Calculated properties

scalar-relativistic LDA run on Be–Cr pair (neutral atoms, isolated), lowest electronic state found, relative to the separate atoms (remark: not checked against measurements) finished: interaction energy at a separation of 0.7 Å = 81.38 eV, interaction energy at a separation of 0.8 Å = 46.92 eV, interaction energy at a separation of 0.9 Å = 27.39 eV, interaction energy at a separation of 1 Å = 16.64 eV, interaction energy at a separation of 1.1 Å = 10.84 eV, interaction energy at a separation of 1.2 Å = 7.564 eV
transition-state theory on r²SCAN+rVV10 run on clean Ru(0001), reaction [C6H15O3Si]* + Ru(EtCp)2 → EtCp* + [C6H15O3Si]Ru(EtCp)* (Ru(EtCp)2 = bis(ethylcyclopentadienyl)ruthenium) at a full inhibitor layer of trimethoxy(propyl)silane (bound by Si(nPr)(OMe)3 → SiC6H15O3* + ½ H2; 1.9 per nm²), 1.57 nm² cell, gas at 10 Pa (remark: not checked against measurements; a higher saddle may lie on the way; the product can fall back, so it assumes a further step that takes 1 s; with estimated vibrations) finished: log10 of the net rate per site in s⁻¹ at 150 °C, ignoring competing reactions = -36.6, log10 of the net rate per site in s⁻¹ at 250 °C, ignoring competing reactions = -32.5, log10 of the net rate per site in s⁻¹ at 350 °C, ignoring competing reactions = -29.6
HSE06 ΔSCF on r²SCAN+rVV10 geometries run on am-SiO2 with a surface OH concentration of 4.1 per nm², S atom (in CH3O3S; bonded to 3 O and C) of the adsorbed product of the step OH* + MeSO3H → O3SMe* + H2O, coverage 0.69 per nm² (remark: its lab check passed, but had no case like this; one small patch, and a learned potential made the glass; the surface is metastable, as it has a lower form; the product may have lower forms) finished: S 2p3/2 core-electron binding energy (CEBE) from the adsorbate-free substrate's vacuum level on a scale anchored to one measured line = 175.13 eV
PBEsol on r²SCAN geometries run on W (Pm-3n), Ru at a substitutional site (RuW), the lowest of the inequivalent sites (remark: not checked against measurements) finished: solution energy of Ru relative to bulk Ru = -0.04 eV